Computed values

According to r²SCAN+rVV10, one Cl2 molecule in amorphous TiSi2O6 (at one cell's lowest site, centred 3.08 Å from the nearest atom of the undisturbed glass, closest contact Cl to Ti 2.97 Å, at rest) (remark: a learned potential made the glass; for the intact gas, which may also react with the glass) has an ω_harm of the guest (highest mode, fixed host) of 540 1/cm, a 2nd highest harmonic vibrational wavenumber of the guest in the rigid glass of 110 1/cm, a 3rd highest guest harmonic frequency in the frozen-host approximation of 90 1/cm, an ω_harm of the guest (4th highest mode, fixed host) of 80 1/cm, an ω_harm of the guest (5th highest mode, fixed host) of 60 1/cm and an ω_harm of the guest (6th highest mode, fixed host) of 40 1/cm. At the r²SCAN+rVV10 level, one NO molecule in amorphous SiO2 of low density (at one cell's bottleneck, in a ring of 9 Si and 9 O atoms, centred 2.59 Å from the nearest atom of the undisturbed glass, closest contact O to O 2.72 Å, at the transition state) (remark: the glass is a bond-switching model; the search can miss sites where the gas takes an electron or reacts) shows an ω_harm of the guest (highest mode, fixed host) of 1990 1/cm, a 2nd highest harmonic vibrational wavenumber of the guest in the rigid glass of 180 1/cm, a 3rd highest guest harmonic frequency in the frozen-host approximation of 110 1/cm and an ω_harm of the guest (4th highest mode, fixed host) of 60 1/cm.